Calculated properties

Within r2SCAN+rVV10, the etch step (*Si)2(*SiF)CF → the surface without it + CF2(g) (CF2 leaving, with its neighbour's F; C in place of the reacting Si atom) on Si(100)-2×1 with the dangling bond of every dimer atom saturated by one F (lateral cell size: 1.18 nm²) (remark: the saddle covers only part of the step) is found to have a C-F distance at the transition state (a bond that the reaction forms) of 1.67 Å, a scissile Si–F bond length in the transition structure of 2.24 Å, a C-Si distance at the transition state (a bond that the reaction breaks, shortest of 3) of 1.92 Å, a C-Si distance at the transition state (a bond that the reaction breaks, longest of 3) of 2.90 Å and a lower bound for the imaginary wavenumber at the transition state of 462 cm-1.